Computed values

According to r²SCAN, Cd2Sr6As2S5 [R-3m] has a V/N of 27 A^3/atom.